bare W(110) versus amorphous SiO2 with 4.1 OH per nm², initial uptake of (cyclopentadienyl)tris(dimethylamido)hafnium after the inhibitor butanoic acid (100 Pa; a layer with a one-molecule gap in each cell wherever it stays), precursor at 10 Pa by transition-state theory on r²SCAN+rVV10 (no better than guessing on published processes) (remark: this method missed its lab check on sticking probabilities; first steps on ideal surfaces, not a film's selectivity; one patch of a glass that a learned potential made; the slab has a lower form; this approach missed its lab check on selectivity; uptake on SiO2 is rough; uptake on W(110) is rough) → log10 of the uptake selectivity for W(110) over SiO₂ (ratio of rates) at 150 °C -0.8, log10 of the uptake selectivity for W(110) over SiO₂ (ratio of rates) at 250 °C -2.7, log10 of the uptake selectivity for W(110) over SiO₂ (ratio of rates) at 350 °C -4.0